Calculated properties

hybrid DFT (HSE06) run on Ti3V2C5, (010) film, about 8 Å thick, with Cr for the outermost Ti (remark: doubtful) finished: highest spin moment of any atom = 1.841 μ_B
HSE03+SOC run on (100) orthorhombic nickel bismuthide surface (space group Cmcm), d_slab = 3.7 Å finished: work function Φ = 4.28 eV